DFT results

## PbSr2B3P3O15 in C2
revTPSS results
remark: doubtful: it includes the strain energy of another functional's geometry
formation energy referenced to the P3221 phases of PbBPO5 and SrBPO5: -0.545 meV atom⁻¹